Computed values

crystal	system	theory	result
the product complex of the gas-phase protolysis TaH(CH3O)4 + H2 → TaH2(CH3O)3 + CH3OH	singlet	ωB97X-D3(BJ)	Ta–O distance (bond broken in the reaction) 2.38 angstrom; MBO(Ta–O) for the bond broken during the reaction 0.27; scissile H–H bond distance 2.06 angstrom; Mayer BO for the H-H bond that undergoes cleavage 0.00; tantalum–hydrogen distance for the bond that the reaction forms 1.82 angstrom; Ta–H Mayer BO (bond made in the reaction) 0.96
second transition state in the aqueous cleavage of the Ta-O bond of TaO(OH)2-OTaO(OH)2 (a cluster model of Ta2O5) by HO2⁻ (keeping its O-O bond)	3 further explicit waters, etchant at 1 mol/L, a path on which the metal first binds the new group; at this point: H transfer	B3LYP-D4/C-PCM	Ta–O distance to the leaving group 1.976 angstrom; imag. freq. (abs. value) 512 cm-1
metathesis reaction Ta(CH3O)2(CH3)3 + Al(CH3)3 → Ta(CH3O)(CH3)4 + Al(CH3O)(CH3)2 in the gas phase	-	ωB97X-D3(BJ)	R_Ta–O (reacting bond in reactant 1) 1.89 angstrom; Ta–O Mayer bond order in the first reactant (reacting bond) 1.12; Ta partial charge in the first reactant (Hirshfeld scheme) 0.74 e; separation between the Al and C atoms of the second reactant's reacting bond 1.96 angstrom; Mayer bond order of the reacting Al-C bond in the second reactant 1.05; Hirshfeld partial charge on the Al atom of the second reactant 0.59 e